Computed values

## BaAgIn6 [P4/mmm, #123], platinum incorporated on the silver sublattice (Pt_Ag), 1 in 4
BLYP results
remark: doubtful: it includes the strain energy of another functional's geometry
substitution energy E_sub: -1.0 eV

## YAu2Al2(1 0 0) [I4/mmm, #139], 10.2 Å film
r2SCAN meta-GGA results
calculated band-gap energy: 0.0 eV

## La3Cu2Zn(1 1 0) [P4/mmm, #123], 5.1 Å film
HISS results
remark: doubtful
electronic DOS in a window of about ±0.2 eV centered on the Fermi energy: 0.893 states/eV per atom

## InCdGaF6 [P312, #149], chlorine incorporated on the fluorine sublattice (Cl_F), 1 in 18
DFT (PBEsol) results
calculated maximum gap around the Fermi energy: 2.455 eV
calculated occupied-unoccupied gap: 2.455 eV

## Sc4Ru2ZnGa(11-20) [R-3m, #166], 9.1 Å film
HSE06 hybrid DFT results
calculated band-gap energy: 0.0 eV

## SrZrAs2O8 [C2/m, #12]
SCAN0 results
calculated maximum gap around the Fermi energy: 6.598 eV
calculated occupied-unoccupied gap: 6.598 eV

## KNaTl2O2 [Cm, #8]
SOGGA results
electron effective mass m*: 0.40 m_0

## ScPb2BiO6 [P21/c], neutral Sc-on-Pb antisite, 40-atom cell, from the pure elements
PET-MAD-S 1.6+D3(BJ) (machine-learned potential) results
ΔE_f: -5.5 eV

## La2MnIr3 [R-3m, #166], silver incorporated on the iridium sublattice (Ag_Ir), 1 in 12
HSE06 hybrid DFT results
remark: doubtful: it includes the strain energy of another functional's geometry
substitution energy E_sub: 1.3 eV

## Hf3TaNi2(1 1 0) [Fmm2, #42], 6.6 Å film
r2SCAN+rVV10 results
electron work function: 4.0 eV

## SrNi2Ga2(1 0 0) [P4/nmm, #129], 4.2 Å film
OFR2 results
remark: doubtful
electronic DOS in a window of about ±0.2 eV centered on the Fermi energy: 0.471 states/eV per atom

## BaBiS2F [P4/nmm, #129]
DFT-LDA results
reciprocal of the direction-averaged inverse hole effective mass: 0.291 m_0